First-principles data

SiF2I2/t-WSi2(112) (Si-terminated) by r²SCAN+rVV10//rev-vdW-DF2 (remark: the same calculation in rev-vdW-DF2 missed its lab check on binding energies) -> ΔG of adsorption at 200 °C and a pressure of 10 Pa, harmonic adsorbate model 0.75 eV, ΔG of adsorption at 300 °C and a pressure of 10 Pa, harmonic adsorbate model 1.01 eV, ΔG of adsorption at 400 °C and a pressure of 10 Pa, harmonic adsorbate model 1.27 eV
Hacac* on Co(0001), Hacac: acetylacetone (enol) by optB88-vdW//rev-vdW-DF2 (remark: the same calculation in rev-vdW-DF2 missed its lab check on binding energies) -> ΔG of adsorption at 200 °C and a pressure of 10 Pa, harmonic adsorbate model 0.33 eV, ΔG of adsorption at 300 °C and a pressure of 10 Pa, harmonic adsorbate model 0.63 eV, ΔG of adsorption at 400 °C and a pressure of 10 Pa, harmonic adsorbate model 0.93 eV
Al(C2H5)Cl2 adsorbed on Al-terminated Al3Ta(110) by optB88-vdW//rev-vdW-DF2 (remark: the same calculation in rev-vdW-DF2 missed its lab check on binding energies) -> ΔG of adsorption at 200 °C and a pressure of 10 Pa, harmonic adsorbate model -0.70 eV, ΔG of adsorption at 300 °C and a pressure of 10 Pa, harmonic adsorbate model -0.42 eV, ΔG of adsorption at 400 °C and a pressure of 10 Pa, harmonic adsorbate model -0.15 eV
CF2O adsorbed on Mo(110) by optB88-vdW//rev-vdW-DF2 (remark: the same calculation in rev-vdW-DF2 missed its lab check on binding energies; some starts fell apart, so it may be short-lived) -> ΔG of adsorption at 200 °C and a pressure of 10 Pa, harmonic adsorbate model -0.27 eV, ΔG of adsorption at 300 °C and a pressure of 10 Pa, harmonic adsorbate model -0.01 eV, ΔG of adsorption at 400 °C and a pressure of 10 Pa, harmonic adsorbate model 0.24 eV
SiH3Br/t-MoSi2(112) (Si-terminated) by optB88-vdW//rev-vdW-DF2 (remark: the same calculation in rev-vdW-DF2 missed its lab check on binding energies) -> ΔG of adsorption at 200 °C and a pressure of 10 Pa, harmonic adsorbate model 0.67 eV, ΔG of adsorption at 300 °C and a pressure of 10 Pa, harmonic adsorbate model 0.89 eV, ΔG of adsorption at 400 °C and a pressure of 10 Pa, harmonic adsorbate model 1.11 eV
Al/Ni-terminated NiAl(110) with adsorbed CH3N(CH3)CCH by RPBE//rev-vdW-DF2 (remark: the same calculation in rev-vdW-DF2 missed its lab check on binding energies) -> ΔG of adsorption at 200 °C and a pressure of 10 Pa, harmonic adsorbate model 0.03 eV, ΔG of adsorption at 300 °C and a pressure of 10 Pa, harmonic adsorbate model 0.31 eV, ΔG of adsorption at 400 °C and a pressure of 10 Pa, harmonic adsorbate model 0.59 eV
tmeda adsorbed on Si-terminated NiSi2(111), tmeda: tetramethylethylenediamine by optB88-vdW//rev-vdW-DF2 (remark: the same calculation in rev-vdW-DF2 missed its lab check on binding energies) -> ΔG of adsorption at 200 °C and a pressure of 10 Pa, harmonic adsorbate model -0.04 eV, ΔG of adsorption at 300 °C and a pressure of 10 Pa, harmonic adsorbate model 0.25 eV, ΔG of adsorption at 400 °C and a pressure of 10 Pa, harmonic adsorbate model 0.55 eV
SiCl3OCH3/NbSi2(10-12) (Si-terminated) by rev-vdW-DF2 (remark: this method missed its lab check on binding energies) -> ΔG of adsorption at 200 °C and a pressure of 10 Pa, harmonic adsorbate model 0.79 eV, ΔG of adsorption at 300 °C and a pressure of 10 Pa, harmonic adsorbate model 1.04 eV, ΔG of adsorption at 400 °C and a pressure of 10 Pa, harmonic adsorbate model 1.29 eV
SiH2Br2/TaSi2(10-12) (Si-terminated) by optB88-vdW//rev-vdW-DF2 (remark: the same calculation in rev-vdW-DF2 missed its lab check on binding energies; some starts fell apart, so it may be short-lived) -> ΔG of adsorption at 200 °C and a pressure of 10 Pa, harmonic adsorbate model 0.43 eV, ΔG of adsorption at 300 °C and a pressure of 10 Pa, harmonic adsorbate model 0.69 eV, ΔG of adsorption at 400 °C and a pressure of 10 Pa, harmonic adsorbate model 0.95 eV
SiClI3 adsorbate on the silicon-terminated (111) face of TiSi2 in the C54 structure by rev-vdW-DF2 (remark: this method missed its lab check on binding energies) -> ΔG of adsorption at 200 °C and a pressure of 10 Pa, harmonic adsorbate model 0.62 eV, ΔG of adsorption at 300 °C and a pressure of 10 Pa, harmonic adsorbate model 0.89 eV, ΔG of adsorption at 400 °C and a pressure of 10 Pa, harmonic adsorbate model 1.15 eV
AlH2Cl adsorbed on W(110) by rev-vdW-DF2 (remark: this method missed its lab check on binding energies; some starts fell apart, so it may be short-lived) -> ΔG of adsorption at 200 °C and a pressure of 10 Pa, harmonic adsorbate model -2.12 eV, ΔG of adsorption at 300 °C and a pressure of 10 Pa, harmonic adsorbate model -1.87 eV, ΔG of adsorption at 400 °C and a pressure of 10 Pa, harmonic adsorbate model -1.62 eV
SiClF3 adsorbed on Ni/Si-terminated NiSi(111) by optB88-vdW//rev-vdW-DF2 (remark: the same calculation in rev-vdW-DF2 missed its lab check on binding energies) -> ΔG of adsorption at 200 °C and a pressure of 10 Pa, harmonic adsorbate model 0.79 eV, ΔG of adsorption at 300 °C and a pressure of 10 Pa, harmonic adsorbate model 1.01 eV, ΔG of adsorption at 400 °C and a pressure of 10 Pa, harmonic adsorbate model 1.24 eV
CH3CCH adsorbed on Hf/N-terminated HfN(100) by r²SCAN+rVV10//rev-vdW-DF2 (remark: the same calculation in rev-vdW-DF2 missed its lab check on binding energies; the program warned about an electronic state) -> ΔG of adsorption at 200 °C and a pressure of 10 Pa, harmonic adsorbate model -0.88 eV, ΔG of adsorption at 300 °C and a pressure of 10 Pa, harmonic adsorbate model -0.63 eV, ΔG of adsorption at 400 °C and a pressure of 10 Pa, harmonic adsorbate model -0.38 eV
Mo(N(CH3)2)4 adsorbed on Si-terminated Mo3Si(110) by optB88-vdW//rev-vdW-DF2 (remark: the same calculation in rev-vdW-DF2 missed its lab check on binding energies; an adsorbed state has a lower form, perhaps behind a barrier) -> ΔG of adsorption at 200 °C and a pressure of 10 Pa, harmonic adsorbate model 0.02 eV, ΔG of adsorption at 300 °C and a pressure of 10 Pa, harmonic adsorbate model 0.29 eV, ΔG of adsorption at 400 °C and a pressure of 10 Pa, harmonic adsorbate model 0.57 eV
AlCl3 adsorbed on Al-terminated RuAl(100) by optB88-vdW//rev-vdW-DF2 (remark: the same calculation in rev-vdW-DF2 missed its lab check on binding energies) -> ΔG of adsorption at 200 °C and a pressure of 10 Pa, harmonic adsorbate model -1.27 eV, ΔG of adsorption at 300 °C and a pressure of 10 Pa, harmonic adsorbate model -1.01 eV, ΔG of adsorption at 400 °C and a pressure of 10 Pa, harmonic adsorbate model -0.75 eV
Ni(111) with adsorbed Ni(CH2CHCH2)2 by r²SCAN+rVV10//rev-vdW-DF2 (remark: the same calculation in rev-vdW-DF2 missed its lab check on binding energies) -> ΔG of adsorption at 200 °C and a pressure of 10 Pa, harmonic adsorbate model -1.06 eV, ΔG of adsorption at 300 °C and a pressure of 10 Pa, harmonic adsorbate model -0.78 eV, ΔG of adsorption at 400 °C and a pressure of 10 Pa, harmonic adsorbate model -0.50 eV